First-principles data

PBEsol+SOC predicts that FePtPdNi5 (space group P4/mmm) has a D(E) averaged from about 0.2 eV below to about 0.2 eV above EF of 1.183 states/eV per atom, a maximum atom-resolved spin moment of 2.837 Bohr magnetons and a maximum absolute m_orb over all atomic sites of 0.068 Bohr magnetons.